Computed values

Task: estimate the r2SCAN+D3(BJ)-ATM result for Ca2VO4 (Pbam).
Answer: hole effective mass (harmonic mean over directions) 2.816 mₑ and maximum local spin moment 0.851 Bohr magnetons

Task: estimate the LDA result for a sheet of KSnFI2 (P21/m) (2 layers).
Answer: hole effective mass (harmonic mean over directions) 0.790 mₑ